Computed values

r2SCAN predicts that NbMn (space group Pm-3m, No. 221) has a formation enthalpy of 0.02 eV/atom. r2SCAN gives Sn$_{24}$Si$_{11}$P (space group P-3, No. 147) (treated as non-magnetic) a formation enthalpy of 0.04 eV/atom. r2SCAN predicts that Zn4HfN4 (space group Pnnm) has a formation enthalpy of -0.51 eV/atom. When Mn2O3 (Pbca) is measured, the formation enthalpy is -958 kJ/mol (orthorhombic). r2SCAN+U predicts that α-dimanganese trioxide (space group Pbca, No. 61) has a formation enthalpy of -2.02 eV/atom.